Computed values

Q: What does HSE give for Mo$_3$N$_2$ (Fddd)?
A: The theoretical band gap is 0.00 eV.

Q: What does HSE give for PdNa$_2$S$_2$ (Cmc2$_1$)?
A: The theoretical band gap is 2.03 eV.